Calculated properties

compound & space group & system & functional & remark & result \\
\hline
amorphous InGaZnO4 of low density (5.24 g/cm³) & - & O atom (bonded to 1 In and 2 Zn; to 2 In and 2 Zn without the defect; 3.13 Å from the defect) at an O vacancy holding two H (charge 0; as two H on metals; the missing O was bonded to 1 In, 1 Ga and 1 Zn; nearest metals Ga at 1.7 Å, Zn at 1.8 Å, In at 2.7 Å, Zn at 2.8 Å and In at 3.5 Å) & LAK on r2SCAN geometries & such values missed their lab check; a learned potential made the glass & quadrupole coupling C_Q of ¹⁷O 3.68 MHz \\
α-cristobalite SiO$_2$(101) slab with single (Q3) silanols at a coverage of 4.9 nm⁻² & - & F atom (in a molecule with no bond to the surface; bonded to C; one of 3 alike) of intact adsorbed CF3COOH, coverage 0.61 per nm² & HSE06 ΔSCF on r2SCAN+rVV10 geometries & not checked against measurements & core-level F 1s binding-energy shift (relative to F bonded to C in gaseous CF3COOH) -0.40 eV \\
amorphous Al$_2$O$_3$ surface bearing 7.2 OH groups per nm² & - & bis(ethylbenzene)molybdenum adsorbed on a full inhibitor layer of (dimethylamino)trimethylsilane (bound by SiMe3(NMe2) + H* → SiC3H9* + C2H7N; 2.7 per nm²), less one molecule per cell,, 1.11 nm² cell & optB88-vdW//r2SCAN+rVV10 & not checked against measurements; crowded by its periodic images; one patch of a glass that a learned potential made; the slab has a lower form & molecular adsorption energy (negative if bound) -1.29 eV \\
clean TiN (100) facet & - & isopropanol adsorbed, 1.16 nm² cell & rev-vdW-DF2//r2SCAN+rVV10 & not checked against measurements; its electronic state is in doubt & molecular adsorption energy (negative if bound) -0.82 eV \\
the gas-phase insertion MoO2I2 + SiF2 → MoO2(SiF2I)I & - & - & ωB97X-D3(BJ) & a species has a lower, rearranged form & Hirshfeld charge on the Mo in the product 0.71 e; Hirshfeld charge on the Si in the product 0.31 e \\
gaseous TiCl3(OSiMe3)⁻ & - & doublet, anion of: trichloro(trimethylsiloxo)titanium & ωB97X-D3(BJ) & - & largest Cl-Ti-O angle 120 degrees \\
monoclinic zirconia & P2$_1$/c, No. 14 & interstitial H atom (H$_{\mathrm{i}}$), net spin 1 μB at charge 0 and 0 μB at charge -1, in a metastable form at charge -1 & HISS & one charge is never the lowest (negative U); this method missed its lab check & transition level above valence band (0/-1) 6.06 eV; transition level below conduction band (0/-1) 0.08 eV \\
magnesium oxide & - & Be substitutional on Mg (Be$_{\mathrm{Mg}}$) & DD-RSH-CAM & - & emission width at 300 K (electron capture at charge +1) 0.82 eV \\
single gas-phase pair of neutral O and Co atoms & - & lowest electronic state found, relative to the separate atoms & scalar-relativistic ωB97M-V & not checked against measurements & interaction energy (0.9 Å apart) 37.10 eV; interaction energy (1 Å apart) 20.07 eV; interaction energy (1.1 Å apart) 9.517 eV; interaction energy (1.2 Å apart) 3.170 eV; interaction energy (1.3 Å apart) -0.420 eV; interaction energy (1.4 Å apart) -2.405 eV \\
amorphous TiO$_2$ surface bearing 4.1 OH groups per nm² & - & reaction Ru(tmm)(CO)3 → Ru(tmm)(CO)2* + CO (Ru(tmm)(CO)3 = tricarbonyl(trimethylenemethane)ruthenium), 1.46 nm² cell, gas at 10 Pa & transition-state theory on rev-vdW-DF2//r2SCAN+rVV10 & this method missed its lab check on sticking probabilities; a lower path may exist; one patch of a glass that a learned potential made; with estimated vibrations & log10 of the net rate per site in s⁻¹, ignoring competing reactions (150 °C) -14.0; log10 of the net rate per site in s⁻¹, ignoring competing reactions (250 °C) -11.5; log10 of the net rate per site in s⁻¹, ignoring competing reactions (350 °C) -9.8; log10 of the net rate per site in s⁻¹, ignoring competing reactions (450 °C) -8.5 \\
Si on Se's site in free-standing monolayer 2H-MoSe2 & - & - & rev-vdW-DF2 & a lower bound, as the guest's own compounds aren't counted; not checked against measurements & formation energy when neutral (Mo-rich, with Si from diamond-structure Si) 1.78 eV; formation energy when neutral (Se-rich, with Si from diamond-structure Si) 2.70 eV \\
α-tin monoxide & - & interstitial Ag atom (Ag$_{\mathrm{i}}$) & DD-RSH-CAM & - & distance from the Ag atom to its nearest neighbour, Sn (charge +1) 2.57 Å \\
phosphorus-substituted Al$_{0.75}$Sc$_{0.25}$N in the wurtzite structure at an anion-site concentration of 2.08% & - & stress-free, one quasi-random Al36Sc12PN47 cell, single domain & r2SCAN+rVV10 & - & clamped-ion piezoelectric constant e33 -0.48 C/m²; internal-strain part of the piezoelectric constant e33 2.68 C/m²; clamped-ion elastic constant C33 385 GPa \\
monoclinic HfO2 & P21/c & Hg on Hf's site, net spin 1 μB at charge -3 and 0 μB at charge -4, in a metastable form at charge -4 & HSE & one charge is never the lowest (negative U); one vibration describes it poorly; such barriers missed their lab check, and real ones can be far lower & classical capture barrier from the configuration-coordinate curves (electron capture at charge -3) 0.50 eV; Marcus capture barrier (electron capture at charge -3) 0.14 eV \\
dissociation of gas-phase GeClI$_3$⁺ into GeI$_3$⁺ and Cl & - & - & ωB97M-V//ωB97X-D3(BJ) & not checked against measurements & dissociation energy at 0 K 1.81 eV \\
Cu$_3$Al & Pmmn, No. 59 & native Cu interstitial (Cu$_{\mathrm{i}}$), with the a axis shorter than b & RPBE & not checked against measurements & effective formation energy (stoichiometric crystal at 300 °C) 2.84 eV \\
EtOH adsorbed on bare NiSi(010), in the setting Pnma, whose b is the shortest axis & - & coverage 0.89 per nm², intact & rev-vdW-DF2 & the thin slab distorts; the surface is metastable, as it has a lower form & shortest bond from adsorbate O to surface Si 1.88 Å \\
Zr impurity replacing Hf at the 180° DW on (100) in the polar o-phase (Pca2_1) of Hf$_{0.5}$Zr$_{0.5}$O$_2$ & - & with the tetragonal pattern kept and the polar layers in register, cations ordered in planes that alternate along c, charge 0, defect at (0, 0, 0) of the non-polar parent's cell, one defect per 51 Å² of wall & LDA on r2SCAN+rVV10 geometries & not checked against measurements; the fixed cell favours places midway through a step & binding energy to the wall (positive if they attract) 0.007 eV \\
vanadium-doped 2H-MoS$_2$ (P63/mmc) at a doping level of 7.7×10²⁰ atoms/cm³ (4.17% Mo-site substitution) & - & bulk layered crystal, periodic array of neutral dopants, at the undoped r2SCAN+rVV10 lattice, no spin-orbit coupling & HSE06 on r2SCAN+rVV10 geometries & not checked against measurements & shift of the valence band edge on doping (aligned at the host's cores) 0.158 eV; spectral weight kept by the valence band edge 96 %; share of the valence band edge on V 5.5 %; shift of the conduction band edge on doping (aligned at the host's cores) 0.044 eV; spectral weight kept by the conduction band edge 98 %; share of the conduction band edge on V 1.0 % \\
Sc substituting for Ga paired with an N vacancy at the 180° domain wall on (10$\bar{1}$0) in wurtzite GaN & - & the zigzag inversion boundary IDB*, charge +1, defect at (0.333, 0.667, 0) and (0.333, 0.667, -0.5) of the non-polar parent's cell, one defect per 99 Å² of wall & r2SCAN+rVV10 & - & shortest bond of Sc (at its best place at the wall) 2.03 Å; Bader charge of Sc (at its best place at the wall) 1.88 e; shortest bond of Sc (in its preferred domain) 2.03 Å; Bader charge of Sc (in its preferred domain) 1.83 e \\
LiF (bulk) & Fm-3m & etch reaction LiF(s) + 2 pyridine(g) → LiF(py)2(g) (py = pyridine) & HSE06-D3(BJ)//r2SCAN+rVV10 & only r2SCAN+rVV10 has a lab check's verdict & overall reaction energy per atom removed 1.33 eV \\
regular Si–O bond near the a-SiO$_2$/a-InGaZnO$_4$ interface (model 2) & - & 2.1 Å into the amorphous SiO2 from interface 1, total charge 0, reaction: Si-O + a free H atom → Si• + H-O & r2SCAN+rVV10 & one path at one site in one model; an end point may not be fully relaxed; the path dips below its end; not checked against measurements & reaction energy (final less initial state) 0.40 eV \\
carbon & Fd$\bar{3}$m, No. 227 & C PKA, bonded to 4 C, 184-atom cell at 0 K, kicked about 3° off [100], 52° from pointing at a bonded neighbour, on a line that passes 0.2 Å from the C atom 3.5 Å ahead & PBEsol molecular dynamics & not checked against measurements & threshold displacement energy (for any lasting damage) 31.1 eV \\
the reaction Mo(CH2CHCH2)(Cp)* → Mo(Cp)* + CH2CHCH2* on Mo(111) & - & - & RPBE//rev-vdW-DF2 & this method puts whole depositions too far uphill & reaction energy (each species adsorbed separately) -0.94 eV \\
silicon & - & interstitial Mg atom (Mg$_{\mathrm{i}}$), charge +2, no free-carrier scattering & PBEsol (partly with r2SCAN force constants) + T-matrix and Boltzmann transport & the same calculation in r2SCAN missed its lab check on dopants that give free carriers & threshold defect concentration (lowering the lattice thermal conductivity at 300 K by 10%) 2.4e+19 cm⁻³; threshold defect concentration (lowering the lattice thermal conductivity at 300 K by 50%) 4.3e+20 cm⁻³ \\
(110) face of In$_{0.5}$Ga$_{0.5}$As with no preadsorbed species & - & etch step HF(g) → F (on 1 In) + H (on 1 As) (HF splitting its H-F bond, starting over In and As), 1.46 nm² cell & HSE06-D3(BJ)//r2SCAN+rVV10 & not checked against measurements; the alloy is an ordered stand-in & activation barrier (from the adsorbed state) 0.46 eV; transition-state energy (relative to the separated reactants) -0.09 eV; reverse barrier 0.31 eV \\
a-InGaZnO (In:Ga:Zn = 1:3:6) with one O atom replaced by F & - & at an O site originally bonded to Ga at 1.84 Å, Zn at 1.99 Å, Zn at 2.01 Å, Zn at 2.07 Å & DD-PBE0 & a learned potential made the glass; not checked against measurements; one site in one model & transition level below conduction band (+1/-1) -0.12 eV \\
gas-phase oxidative addition of NH3 to RhCl(PF3)2 to form RhH(NH2)Cl(PF3)2 & - & - & transition-state theory with Eckart tunneling on r2SCAN-D4//ωB97X-D3(BJ) & the same calculation in ωB97M-V missed its lab check on rates; may be far slower at low pressure; the pair may be trapped as a complex & log10 of the rate constant in cm³ molecule⁻¹ s⁻¹ (100 °C, high-pressure limit) -17.5; log10 of the rate constant in cm³ molecule⁻¹ s⁻¹ (200 °C, high-pressure limit) -16.7; log10 of the rate constant in cm³ molecule⁻¹ s⁻¹ (300 °C, high-pressure limit) -16.1; log10 of the rate constant in cm³ molecule⁻¹ s⁻¹ (400 °C, high-pressure limit) -15.7 \\
aluminum nitride & - & H-H pair (H$_{\mathrm{i}}$–H$_{\mathrm{i}}$), charge 0 & r²SCAN & such values missed their lab check & initial-state N 1s binding-energy shift from the perfect crystal (mean over 3 atoms 2.2 Å from the defect's centre, the lower in value of 2 sorts there) -0.08 eV; initial-state N 1s binding-energy shift from the perfect crystal (mean over 3 atoms 2.2 Å from the defect's centre, the higher in value of 2 sorts there) 0.08 eV \\
amorphous HfO2 on amorphous In3GaZn2O8 & - & Zn atom (bonded to 3 O at 1.84 to 2.07 Å and 1 N at 1.92 Å; bonded to the added N; 1.9 Å into the amorphous In3GaZn2O8 from the interface) at N on O's site with added H (charge +3; spin moment 1 μB; 1.8 Å into the amorphous In3GaZn2O8 from the interface) in a stack & PBEsol ΔSCF on HSE06 geometries & atoms' shifts narrowly missed their lab check; one small model of the interface; the mean of any spin-split line; includes a wider rearrangement of the stack; atoms move off their sites; a lower structure may be missing & core-level Zn 2p binding-energy shift (relative to the same atom without the defect) 0.40 eV \\
single gas-phase pair of neutral Sc and Pt atoms & - & lowest electronic state found, relative to the separate atoms & scalar-relativistic ωB97M-V & not checked against measurements & interaction energy (0.7 Å apart) 686.3 eV; interaction energy (0.8 Å apart) 396.8 eV; interaction energy (0.9 Å apart) 235.5 eV \\
SiO2 on the polar faces of 4H-SiC (model 4) & - & C atom (bonded to 3 Si at 1.78 to 1.79 Å; 2.1 Å from the defect's centre; 3.1 Å into the 4H-SiC from the interface at the C face (000-1) of 4H-SiC) at a Si vacancy (charge -3; spin moment 1 μB; 3.9 Å into the 4H-SiC from the interface at the C face (000-1) of 4H-SiC) in a stack & HSE06 ΔSCF & atoms' shifts narrowly missed their lab check; one small model of the interface; the mean of any spin-split line & core-level C 1s binding-energy shift (relative to the same atom without the defect) -3.13 eV \\